La2GeSiO7 in Cm, #8, on the lattice of In2GeSiO7
functional: r2SCAN meta-GGA
remark: doubtful
hole conductivity effective mass (directional harmonic mean): 2.450 m_0

cubic strontium titanium trioxide in Pm-3m, #221, -2% uniaxial strain along [110]
functional: PW91
remark: doubtful
hole conductivity effective mass (directional harmonic mean): 1.183 m_0

GaB3As3Sb in Pmm2
functional: DFT (PBEsol)
remark: doubtful: the gap is so narrow that the bands may be inverted
hole conductivity effective mass (directional harmonic mean): 0.199 m_0

Sc3YB2N6 in Cm, -1% biaxial strain in the (100) plane
functional: DFT-LDA
hole conductivity effective mass (directional harmonic mean): 1.472 m_0

MgCdZn8Se10 in P3m1, +3% biaxial strain in the (10-10) plane
functional: DFT (PBEsol)
hole conductivity effective mass (directional harmonic mean): 0.381 m_0
energy difference ΔE with respect to the unstrained lattice: 13.08 meV atom⁻¹
average in-plane stress (σxx + σyy)/2 (tensile > 0): 3.021 GPa

ScGa3O6 in Cm, #8
functional: rSCAN
remark: doubtful
hole conductivity effective mass (directional harmonic mean): 1.119 m_0

AsSbCl3I3 in P3, #143
functional: PBE+D3(BJ)
remark: doubtful
hole conductivity effective mass (directional harmonic mean): 1.623 m_0

AlSiGeNbO8 in I-4m2, #119
functional: revTPSS
hole conductivity effective mass (directional harmonic mean): 2.266 m_0